Computed values

r²SCAN+rVV10//rev-vdW-DF2 gives the reaction Hf(CH3O)(CH3)* → Hf(CH3O)* + CH3* on Hf/N-terminated HfN(100) (remark: this method puts whole depositions too far uphill) a Δ$_r$E for separately adsorbed species of 0.89 eV.
ωB97X-D3(BJ) predicts that the gas-phase protolysis In(OH)F2 + H2O → In(OH)2F + HF has an interatomic distance R(In-O) of the newly created bond in the first product of 1.96 angstrom, a Mayer bond order of the new In-O bond in the first product of 1.08, a q_In (Hirshfeld, product 1) of 0.88 e, a length of the new hydrogen–fluorine bond in the second reaction product of 0.93 angstrom and a Mayer bond order (MBO) of the newly formed H–F bond in the second product of 0.97.
ωB97M-V//ωB97X-D3(BJ) predicts that the gas-phase dissociation V(O)Et3⁻ → V(O)Et2⁻ (rearranged) + C2H5 (remark: not checked against measurements) has a reaction energy for dissociation at 0 K of 2.27 eV.
PBEsol on r²SCAN geometries predicts that vacancy-mediated migration of Co in TaN (P$\bar{6}$2m, #189) (substitutional on the Ta site, paired with a Ta vacancy, chemical potentials limited by the elemental phases or spontaneous vacancy formation, competing compounds neglected) (remark: the same calculation in r2SCAN missed its lab check; may not be converged with the cell's size; a lower path may be missing; diffusion in real samples may be far faster) has a diffusion activation energy at the equilibrium vacancy concentration under Ta-rich conditions of 6.65 eV and a diffusion activation energy at the equilibrium vacancy concentration under N-rich conditions of 3.96 eV.
PBEsol predicts that the band of the O-H stretch of weakly hydrogen-bonded OH bonded to Hf and Si (one mode per cell) at the reacting site before the step (O)2HfCl2* + H2O → (O)2HfCl(OH)* + HCl (earlier: HfCl4 binds at O-H and loses Cl as HCl, then the grafted group loses Cl as HCl to another O-H) on amorphous SiO$_2$ with a surface OH density of 4.1 nm⁻² (slab model with a cell area of 1.5 nm²) (remark: not checked against measurements; one small patch, and a learned potential made the glass) has a per-cell infrared absorption intensity for light polarized normal to the surface of 42 km/mol.
HSE06 predicts that the Ir$_{Ga}$ defect in Ga$_3$AlP$_4$ (P$\bar{4}$3m, #215) (chemically ordered alloy) (remark: a lower state may be missing) has a ZPL position for electron capture by a center of charge +1 of 1.60 eV, a reorganisation energy λ for electron capture by a centre of charge +1 of 0.24 eV, a mean energy of the phonons coupled to electron capture by a center of charge +1 of 29 meV, a Huang–Rhys factor (lower bound) for electron capture in the +1 charge state of 8.3, a classical NMP barrier (e⁻ capture, initial charge state +1) of 1.95 eV and an emission maximum assuming radiative electron capture by a center of charge +1 of 1.37 eV.
LAK on r²SCAN geometries predicts that an In atom (bonded to 5 O; 3.93 Å from the defect) at an O vacancy (charge +2; the missing O was bonded to 3 Ga; nearest metals Ga at 2.4 Å, Ga at 2.7 Å, Ga at 2.9 Å, Ga at 3.3 Å and Ga at 3.5 Å) in amorphous In-Ga-Zn oxide (In:Ga:Zn = 1:4:1) (remark: such values missed their lab check, which had only other elements; a learned potential made the glass) has a C_Q (e²qQ/h) of ¹¹⁵In of 111 MHz.
r²SCAN on HSE06 geometries gives Ge$_{Si}$–B$_{Si}$ in beta-Si$_3$N$_4$ (charge 0, spin 1/2, about Cs symmetry, nucleus: N with 1 B at 1.58 Å and 2 Si at 1.73 Å, 2.59 Å from the atom with the most spin, mean of 2 alike) (remark: in a test radical the isotropic part was over 25% off the all-electron value) a ¹⁴N isotropic hyperfine coupling constant of 3.51 MHz and a ¹⁴N dipolar HFCC A$_{dip}$ (A∥ = A$_{iso}$ + 2A_dip) of 1.98 MHz.